First-principles data

crystal & space group & method & remark & formation enthalpy [eV per atom] & lab value \\
\hline
orthorhombic CoReS$_{4}$ & Cmmm, no. 65 & LDA & - & -0.45 & - \\
orthorhombic Ni$_{2}$SbAsO$_{8}$ & Imm2, no. 44 & PBEsol & - & -1.09 & - \\
cubic Mg$_{3}$Cu$_{3}$P$_{4}$ & P$\bar{4}$3m, no. 215 & LDA & - & -0.23 & - \\
Au4Zn & I4/mmm & r2SCAN & - & -0.10 & - \\
chalcopyrite CuGaTe$_{2}$ & - & HSE06 & doubtful: it includes the strain energy of another functional's geometry & -0.43 & formation enthalpy -168.2 kJ/mol, or -0.4358 eV/atom \\
tetragonal Pb$_{2}$GeSiP$_{4}$ & I$\bar{4}$, no. 82 & r2SCAN & - & 0.00 & - \\
Nb5Sn & Cmmm & BEEF-vdW & - & -0.08 & - \\
tetragonal LaMnSb$_{2}$ & P4/nmm, no. 129 & r2SCAN & - & -0.85 & - \\
cubic TiTa$_{15}$ & Pm$\bar{3}$m, no. 221 & PET-OMat-S (machine-learned potential) & - & 0.01 & - \\
rhombohedral WSi$_{4}$C$_{5}$ & R3m, no. 160 & vdW-DF2 & doubtful: it includes the strain energy of another functional's geometry & -0.04 & - \\
hexagonal RuCo$_{3}$ & P$\bar{6}$m2, no. 187 & LDA & doubtful: it includes the strain energy of another functional's geometry & 0.11 & - \\
SrIr2Si2 & I4/mmm & vdW-DF-C09 & - & -0.91 & - \\
monoclinic SrLi$_{2}$Y$_{3}$S$_{6}$ & C2/m, no. 12 & LDA & doubtful: it includes the strain energy of another functional's geometry & -2.07 & - \\
rhombohedral Al$_{5}$NAs$_{2}$Bi$_{2}$ & R3m, no. 160 & rVV10 & - & -0.09 & - \\
tetragonal GeCO$_{4}$ & I$\bar{4}$, no. 82 & MACE-MPA-0 (machine-learned potential) & - & -1.39 & - \\
rhombohedral FrK$_{2}$Cu$_{3}$Sb$_{2}$ & R$\bar{3}$m, no. 166 & PET-MAD-S 1.6 (machine-learned potential) & - & -0.31 & - \\